Simulation summary

Bi2CaNa4 (R-3m, no. 166) by r2SCAN meta-GGA → high-frequency relative permittivity 9.98
chalcopyrite copper aluminum selenide (I-42d, no. 122) by r2SCAN meta-GGA → high-frequency relative permittivity 6.96, lowest optical phonon frequency at Γ 65 cm-1, highest phonon frequency at Γ with the non-analytical term correction 388 cm-1 [experimental value: electronic permittivity = 6.3 (chalcopyrite, from refractive index squared)]